Simulation summary

Within r2SCAN, Ca2LaNbO6 (R3) is found to have a lattice parameter a of 5.771 Å and a c of 14.96 Å. Within r2SCAN, InGa5Al2As8 (R3m) is found to have a lattice parameter a of 4.047 Å and a c of 79.45 Å. Within r2SCAN+D3(BJ), nitrogen incorporated on the sulfur sublattice (site 5 of 7) in ordered W0.6Mo0.4S1.4Se0.6 (Cm) (1 out of 14) is found to have a lattice parameter a of 23.99 Å, a lattice constant b of 3.200 Å, a c of 7.272 Å, an average distance from the dopant site to its 3 nearest neighbors of 2.001 Å and a relative change in mean atomic volume of -0.772 %. Within HSE06, boron incorporated on the carbon sublattice in Sc2C3N6 (R-3c) (1 out of 12) is found to have a lattice parameter a of 5.988 Å, a c of 28.95 Å, an average distance from the dopant site to its 2 nearest neighbors of 1.320 Å and a relative change in mean atomic volume of 0.266 %. Within HSE06, selenium incorporated on the tellurium sublattice in CsAlTe2 (cesium aluminum telluride) (C2/c) (1 out of 24) is found to have a lattice parameter a of 8.442 Å, a lattice constant b of 13.43 Å, a c of 6.554 Å, an average distance from the dopant site to its 2 nearest neighbors of 2.396 Å and a relative change in mean atomic volume of -0.599 %. Tin incorporated on the indium sublattice (next to 2 P and 2 Sb) in ordered InP0.25As0.25Sb0.5 (P-4m2) (1 out of 16) was studied in r2SCAN, where its lattice parameter a equals 4.464 Å, its c equals 12.53 Å, its average distance from the dopant site to its 4 nearest neighbors equals 2.731 Å and its relative change in mean atomic volume equals 0.621 %. Scandium incorporated on the hafnium sublattice in Hf2Ti2Al3 intermetallic (Cmmm) (1 out of 8) was studied in r2SCAN, where its lattice parameter a equals 5.253 Å, its lattice constant b equals 9.097 Å, its c equals 5.160 Å, its average distance from the dopant site to its 15 nearest neighbors equals 3.121 Å and its relative change in mean atomic volume equals 0.264 %. Calcium incorporated on the potassium sublattice (site 2 of 3) in K5F4Cl (R-3m) (1 out of 15) was studied in r2SCAN, where its lattice parameter a equals 3.916 Å, its c equals 48.37 Å, its average distance from the dopant site to its 6 nearest neighbors equals 2.525 Å and its relative change in mean atomic volume equals 2.613 %. Zirconium incorporated on the yttrium sublattice in Y3Ni6Al2 intermetallic (Im-3m) (1 out of 12) was studied in r2SCAN, where its lattice parameter a equals 8.853 Å, its average distance from the dopant site to its 12 nearest neighbors equals 2.902 Å and its relative change in mean atomic volume equals -0.956 %. Silver incorporated on the gold sublattice in Cs4AuH3 (cesium gold hydride) (Pmmm) (1 out of 4) was studied in r2SCAN, where its lattice parameter a equals 4.636 Å, its lattice constant b equals 6.811 Å, its c equals 9.553 Å, its average distance from the dopant site to its 6 nearest neighbors equals 3.547 Å and its relative change in mean atomic volume equals 0.852 %. Gadolinium incorporated on the bismuth sublattice (6-fold site) in BiNbO4 (bismuth niobium oxide) (P-1) (1 out of 4) was studied in PBEsol, where its lattice parameter a equals 5.455 Å, its lattice constant b equals 7.620 Å, its c equals 7.767 Å, its average distance from the dopant site to its 6 nearest neighbors equals 2.349 Å and its relative change in mean atomic volume equals -1.968 %. Within r2SCAN, ordered Hf0.875Ti0.125C (P4/mmm) is found to have a lattice parameter a of 4.610 Å and a c of 9.211 Å. Mg3LaY2Ir3 intermetallic (Amm2) was studied in r2SCAN, where its lattice parameter a equals 4.110 Å, its lattice constant b equals 12.60 Å, its c equals 7.333 Å, its volumetric mass density equals 8.448 g/cc, its average distance from each atom to its closest neighbor equals 2.805 Å and its minimum interatomic distance equals 2.662 Å. Within r2SCAN, ScHfPt intermetallic (Pnma) is found to have a lattice parameter a of 6.645 Å, a lattice constant b of 4.604 Å and a c of 8.023 Å. Within HSE06, AgZnGaS3 (silver zinc gallium sulfide) (Cm) is found to have a lattice parameter a of 12.99 Å, a lattice constant b of 3.820 Å, a c of 5.688 Å, a volumetric mass density of 4.433 g/cc, an average distance from each atom to its closest neighbor of 2.325 Å and a lattice angle β of the conventional cell of 115.9 °. La substituting for Th in K2SrThSe4 (P2/m) (1 in 4) was studied in r2SCAN, where its lattice parameter a equals 7.695 Å, its lattice constant b equals 4.418 Å, its c equals 8.044 Å, its average distance from the dopant site to its 6 nearest neighbors equals 3.043 Å and its relative change in mean atomic volume equals 0.595 %. Ba2ZnBi2 intermetallic (Cmc2_1) was studied in r2SCAN, where its lattice parameter a equals 4.912 Å, its lattice constant b equals 18.38 Å and its c equals 8.553 Å. Pt4Se7Te (P3m1) was studied in r2SCAN+D3(BJ), where its lattice parameter a equals 3.774 Å and its c equals 20.75 Å. Within HSE06, phosphorus incorporated on the oxygen sublattice (site 4 of 4) in SrAl4O7 (strontium aluminum oxide) (C2/c) (1 out of 14) is found to have a lattice parameter a of 13.47 Å, a lattice constant b of 9.122 Å, a c of 5.569 Å, an average distance from the dopant site to its 3 nearest neighbors of 2.415 Å and a relative change in mean atomic volume of 3.696 %. Zirconium incorporated on the hafnium sublattice in ScHf2N3 (scandium hafnium nitride) (P-3m1) (1 out of 8) was studied in r2SCAN, where its lattice parameter a equals 3.198 Å, its c equals 7.824 Å, its average distance from the dopant site to its 6 nearest neighbors equals 2.287 Å and its relative change in mean atomic volume equals 0.365 %. Within r2SCAN, Sr2CuZn2Sb3 (strontium copper zinc antimonide) (P6_3/mmc) is found to have a lattice parameter a of 4.520 Å and a c of 24.24 Å. RuOsTe4 (ruthenium osmium telluride) (P2/m) was studied in r2SCAN, where its lattice parameter a equals 5.328 Å, its lattice constant b equals 4.056 Å and its c equals 6.439 Å. Pd7Ag2 intermetallic (P-31m) was studied in r2SCAN, where its lattice parameter a equals 4.819 Å, its c equals 6.886 Å, its volumetric mass density equals 11.52 g/cc, its average distance from each atom to its closest neighbor equals 2.771 Å and its minimum interatomic distance equals 2.765 Å. Within r2SCAN, Sc5Co2Te (Fmmm) is found to have a lattice parameter a of 9.669 Å, a lattice constant b of 9.669 Å and a c of 13.61 Å. Within r2SCAN, Hf4TiZn5 (P4/mmm) is found to have a lattice parameter a of 3.243 Å, a c of 16.30 Å, a volumetric mass density of 10.54 g/cc, an average distance from each atom to its closest neighbor of 2.799 Å and a minimum interatomic distance of 2.720 Å. Sulfur incorporated on the selenium sublattice (site 2 of 3) in SrPSe3 (P2_1/c) (1 out of 24) was studied in HSE06, where its lattice parameter a equals 7.063 Å, its lattice constant b equals 7.890 Å, its c equals 11.95 Å, its average distance from the dopant site to its nearest neighbor equals 2.026 Å and its relative change in mean atomic volume equals -0.374 %. Gold incorporated on the gallium sublattice in hexagonal GaP (1 out of 18) was studied in r2SCAN, where its lattice parameter a equals 3.835 Å, its c equals 6.367 Å, its average distance from the dopant site to its 4 nearest neighbors equals 2.401 Å and its relative change in mean atomic volume equals 0.153 %. Zinc incorporated on the gold sublattice (site 4 of 5) in Pt3Au12Ag intermetallic (P4/mmm) (1 out of 24) was studied in r2SCAN, where its lattice parameter a equals 4.070 Å, its c equals 16.34 Å, its average distance from the dopant site to its 12 nearest neighbors equals 2.835 Å and its relative change in mean atomic volume equals -0.576 %. Within r2SCAN, MgSc3Pd2 intermetallic (P4/mmm) is found to have a lattice parameter a of 3.375 Å, a c of 10.29 Å, a volumetric mass density of 5.272 g/cc, an average distance from each atom to its closest neighbor of 2.889 Å and a minimum interatomic distance of 2.835 Å. Selenium incorporated on the bromine sublattice in Cs2PdI2Br4 (I4/mmm) (1 out of 16) was studied in r2SCAN, where its lattice parameter a equals 8.538 Å, its c equals 9.104 Å, its average distance from the dopant site to its nearest neighbor equals 2.428 Å and its relative change in mean atomic volume equals -0.023 %. Within r2SCAN, ordered Ga0.5Al0.5Sb (R3m) is found to have a lattice parameter a of 4.355 Å and a c of 42.61 Å. Within r2SCAN, Pb3Cd3S4Se2 (Cm) is found to have a lattice parameter a of 15.27 Å, a lattice constant b of 4.468 Å and a c of 10.58 Å.